Computed values

PBE+D3(BJ) gives AlBP2 (P-6m2) a volumetric mass density of 2.146 g/cc, a mean nearest-neighbour distance of 2.094 Å, a unit cell dimension a of 3.627 Å, a unit-cell parameter c of 6.776 Å and an average nearest-neighbor distance at the 3-coordinate P site of 2.094 Å. LDA gives Al₂PdRu (P4/mmm, tetragonal) a volumetric mass density of 8.166 g/cc, a mean nearest-neighbour distance of 2.560 Å, a unit cell dimension a of 3.011 Å, a unit-cell parameter c of 5.865 Å and an average nearest-neighbor distance at the 14-coordinate Pd site of 2.787 Å. PBE gives Sb₄AlP₅ (R3m, rhombohedral) a volumetric mass density of 3.389 g/cc, a mean nearest-neighbour distance of 2.535 Å, a unit cell dimension a of 3.800 Å, a unit-cell parameter c of 78.64 Å and an average nearest-neighbor distance at the 4-coordinate Sb site of 2.908 Å. r2SCAN predicts that Re₂NbMo (C2/m, monoclinic) has a volumetric mass density of 14.88 g/cc, a mean nearest-neighbour distance of 2.725 Å, a unit cell dimension a of 5.450 Å, a b-axis length of 8.920 Å, a unit-cell parameter c of 2.735 Å and a β (conventional cell) of 109.5 degrees. PBEsol predicts that Bi₄NO₄I (C2/m, monoclinic) has a volumetric mass density of 9.357 g/cc, a mean nearest-neighbour distance of 2.331 Å, a unit cell dimension a of 12.07 Å, a b-axis length of 3.634 Å, a unit-cell parameter c of 8.601 Å and a β (conventional cell) of 101.7 degrees. Measurements on InGe2SbTe5 (trigonal, P-3m1) find a density of 6.4356 g/cm³ (X-ray density from lattice parameters). rev-vdW-DF2 predicts that InGe₂SbTe₅ (P3m1, trigonal) has a volumetric mass density of 6.361 g/cc, a mean nearest-neighbour distance of 2.968 Å, a unit cell dimension a of 4.271 Å, a unit-cell parameter c of 16.85 Å and an average nearest-neighbor distance at the 6-coordinate In site of 3.029 Å. PBEsol gives Cd3Hg3S5Te (P3m1) a volumetric mass density of 6.385 g/cc, a mean nearest-neighbour distance of 2.559 Å, a unit cell dimension a of 4.215 Å, a unit-cell parameter c of 20.74 Å and an average nearest-neighbor distance at the 4-coordinate Hg site of 2.562 Å. PBEsol predicts that W₆TaN₇ (R-3, rhombohedral) has a volumetric mass density of 16.18 g/cc, a mean nearest-neighbour distance of 2.114 Å, a unit cell dimension a of 8.184 Å, a unit-cell parameter c of 7.333 Å and an average nearest-neighbor distance at the 6-coordinate W site of 2.184 Å. PBE predicts that ZnMg₃O₄ (Pm-3m, cubic) (+0.5% strain applied along the [110] axis) has a volumetric mass density of 4.294 g/cc, a mean nearest-neighbour distance of 2.132 Å, a min. Zn–1NN distance of 2.132 Å, a longest Zn bond length in the first coordination shell of 2.141 Å and a mean transverse normal strain of -0.110 %. PBE predicts that MgZn2Te3 (P3m1) has a volumetric mass density of 4.784 g/cc, a mean nearest-neighbour distance of 2.697 Å, a unit cell dimension a of 4.438 Å, a unit-cell parameter c of 10.94 Å and an average nearest-neighbor distance at the 4-coordinate Te site of 2.725 Å. PBEsol gives Nb₂TaSi₃C₆ (P3m1, trigonal) a volumetric mass density of 5.977 g/cc, a mean nearest-neighbour distance of 1.958 Å, a unit cell dimension a of 3.207 Å, a unit-cell parameter c of 16.32 Å and an average nearest-neighbor distance at the 4-coordinate Nb site of 2.056 Å. PBEsol gives Au3Sn (Pm-3m) a volumetric mass density of 15.91 g/cc, a mean nearest-neighbour distance of 2.970 Å, a unit cell dimension a of 4.200 Å and an average nearest-neighbor distance at the 12-coordinate Sn site of 2.970 Å.